{"compound": "freestanding (10-10)-oriented α-Ga2O3 (corundum structure, R-3c) film 10 cation layers thick", "system": "7 adsorbed H2O per face per 67 Å² surface unit cell, indices based on a 5.0 × 5.0 × 13.4 Å unit cell", "method": "LDA on r²SCAN+rVV10 geometries", "remark": "not checked against measurements", "energy relative to bulk β (C2/m) and free H2O at 0 K [meV per cation]": -223.8, "polymorph energy difference, parent bulk minus β (C2/m) [meV per cation]": -6.1}